Calculated properties

## Zr3Zn2O8 [C2/m]
GGA-PBEsol results
remark: without LO-TO splitting
highest-frequency Γ mode without LO–TO splitting: 657 cm^-1

## Al3GaP2As2 [Amm2], at 4 gigapascals
TM results
mean atomic volume: 20.4 A^3/atom

## BiSr2Sb2 [Immm], lattice fixed to that of Ba2BiSb2
HSE06 results
theoretical band gap: 0.00 eV

## Zn4CdTe4S [I-4]
r²SCAN results
formation energy per atom: -0.62 eV per atom

## AlInO3 [C2/m]
BEEF-vdW results
formation energy per atom: -2.27 eV per atom

## Sn3PbSe4 [Cmmm]
optB88-vdW results
mean atomic volume: 29.2 A^3/atom

## LaIr2 [Fd-3m], on the lattice of NdIr2
GGA-PBEsol results
remark: without LO-TO splitting
highest-frequency Γ mode without LO–TO splitting: 225 cm^-1

## Co4Rh [R-3m]
r²SCAN results
remark: without LO-TO splitting
highest-frequency Γ mode without LO–TO splitting: 286 cm^-1